* triclinic Cd8 Mg8 O15 Se1 in P1: r²SCANh calculated energy gap 2.39 eV
* Zr3TiCu2 in Fd-3m: r2SCAN modulus of elasticity in shear 34 GPa, elastic modulus 93 GPa
* SrRhSb in Pnma: r2SCAN net magnetization 0.00 μB/atom
* trigonal Na1 P2 S6 Sc1 in P-31c: r2SCAN electron DOS mass 8.62 m_e, hole density-of-states effective mass 7.48 m_e, closest approach in energy of the next band to the lowest conduction band in the vicinity of the CBM 0.00 eV, electron effective mass in the lightest direction 2.31 m_e, m*e along the heaviest axis 12.1 m_e, magnitude of the exchange splitting of the conduction band edge 0.00 eV
* rhombohedral Pd3Ag4 intermetallic in R-3m, (0001) surface plane: RPBE (remark: on (0001), next to Ag) RPBE energy barrier for dissociative chemisorption of O2(g) 1.78 eV, ETS for O2 dissociation in RPBE 1.78 eV, final-state energy EFS for O2 dissociation (adjacent fragments, RPBE) 1.74 eV
* cubic EuTiO3: r2SCAN mass density 6.94 g/cc, energy above the convex hull of competing phases 15 meV per atom, E_coh 6.53 eV/atom, Fermi-level density of states 0.26 per eV per atom [experimental value: density = 6.952 g/cm³ (perovskite type, X-ray cell volume)]
* tetragonal BaPtIn6 intermetallic in P4/mmm: r2SCAN heat of formation -0.53 eV/atom
* Ca8La8Mn7Fe8ZrO48 in P1: HSE06 heat of formation -2.60 eV/atom
* orthorhombic TaNb2Ru3 intermetallic in Pmma, (001) surface plane: r2SCAN surface energy per unit area 2.45 J m-2
* orthorhombic europium germanide Eu2Ge(001) surface in Pnma: RPBE E_ads(N) from RPBE -0.61 eV
* Zn4Te3Se in P-43m: HSE06 with spin-orbit coupling where it matters, averaged at 300 K, over all directions ⟨mh*⟩ (HSE06) 0.49 m_e
* orthorhombic Ag7 Cd1 Cr8 Hf8 S32 in Fmm2: HSE06 calculated energy gap 0.00 eV
* Be2GeSiN4 in I-4: HSE06 with spin-orbit coupling where it matters, at 300 K n-type DOS effective mass md* at the HSE06 level 0.50 m_e
* tetragonal Br1 Hf4 N20 Y16 in P-4, spin polarization neglected: r2SCAN mean atomic volume 14.8 Å^3/atom
* rhombohedral In1 Si1 Te3(10-17) surface in R-3: r²SCAN+rVV10 surface energy per unit area 0.26 J m-2
* Ac7Rh5 in C2/m, (101) surface: r2SCAN surface energy per unit area 0.70 J m-2